Computed values

crystal	symmetry	method	remark	result
MnGeF6	P-1	HISS	doubtful	hole mass (harmonic mean over directions) 2.529 m_e
CdZnS2	Pmc21	r2SCAN meta-GGA	-	calculated band gap 2.01 eV